DFT results

Formula, Space group, Functional, E_form [eV/atom], observed
beryllium sulphate (BeSO4), "Cc, #9", DFT-PBE, -1.81, "BeSO4 (α, I-4): formation enthalpy = -288.05 kcal/mol (298 K)"
orthorhombic bismuth chromite, -, r2SCAN+U, -1.85, -
Ga4Rh3Ru, "Im-3m, #229", DFT (r2SCAN), -0.68, -
CuCs2Sb, "P42/m, #84", DFT (r2SCAN), -0.39, -
Mn2ZnTe4, "I-4, #82", DFT (r2SCAN), -0.35, -
RhPd3Zn4, Im-3m, DFT (r2SCAN), -0.59, -
magnesium nitride (Mg3N2), "P63/mmc, #194", DFT (r2SCAN), -0.85, Mg3N2 (Ia-3): formation enthalpy = -115.2 kcal/mol (298 K)
zirconium diiodide (ZrI2), "Pmn21, #31", r2SCAN+rVV10, -1.05, ZrI2 (phase not stated): formation enthalpy = -259 kJ/mol (298 K)